Calculated properties

Sn on Hf's site next to interstitial Li in monoclinic HfO2 [P21/c] (in its lowest form at each charge) was studied in DD-r2SCAN (remark: not checked against measurements), where its P_min (q = -1, EF at VBM), lowest principal value of the elastic dipole tensor Pij (P > 0 for expansion) equals 20.9 eV, its second-largest principal value of the elastic dipole tensor Pij at q = -1 with the Fermi level at the valence band edge (positive sign for expansion) equals 23.6 eV and its largest principal value of the elastic dipole tensor in charge state -1 with the Fermi level at the VBM (positive for lattice expansion) equals 25.1 eV.

The reaction O-SiMe2(OMe)* + O3 → O-SiMe(OMe)(OOOMe)* (oxidant's insertion; following O-H* + SiMe2(OMe)2 → O-SiMe2(OMe)* + MeOH; the grafted Si is bonded to one O of the surface) on α-cristobalite SiO2(101) with 4.9 single silanols per nm² (1.63 nm² cell) was studied in transition-state theory on ωB97M-V//r2SCAN+rVV10 (remark: not checked against measurements; a lower path may exist; one determinant describes ozone poorly), where its log10 of the reaction rate per free site in s⁻¹ from the gas at 1 Torr and 100 °C equals -13.8, its log10 of the reaction rate per free site in s⁻¹ from the gas at 1 Torr and 200 °C equals -10.5, its log10 of the reaction rate per free site in s⁻¹ from the gas at 1 Torr and 300 °C equals -8.3, its log10 of the reaction rate per free site in s⁻¹ from the gas at 1 Torr and 400 °C equals -6.7, its log10 k_ads→TS (k in s⁻¹) at 100 °C equals -6.6 and its log10 k_ads→TS (k in s⁻¹) at 200 °C equals -2.7.